Task: estimate the PBEsol result for Cu$_2$Sr$_2$KBr$_2$ (space group P$\bar{6}$m2, No. 187).
Answer: phonon-limited resistivity at 300 K along the best direction 15.55 μΩ cm, ratio of the highest to the lowest resistivity by direction 79.72 and resistivity at 300 K of a square wire 8 nm wide 30.2 μΩ cm